DFT results

Compound & Case & Functional & Force pulling the TiH back (at 8.8 fs) [eV/Å] & Force pulling the TiH back (at 19.1 fs) [eV/Å] & Force pulling the TiH back (at 29.49 fs) [eV/Å] & Force pulling the TiH back (at 42.99 fs) [eV/Å] & Force pulling the TiH back (at 60.99 fs) [eV/Å] & Force pulling the TiH back (at 81.99 fs) [eV/Å] \\
\hline
(100)-oriented TiN with 8.4 × 10¹⁴ hydrogen atoms/cm² added to its bare surface & recoil ejection of TiH from the surface, outward-normal kick to TiH (4× Ti-N, 1× Ti-H surface bonds, Ti at −2.78 Å relative to the highest atom), 0.71 nm² cell area, 0 K, one trajectory, 8.8 eV recoil & r2SCAN molecular dynamics & 2.89 & 3.51 & 3.65 & 2.93 & 1.46 & 0.88 \\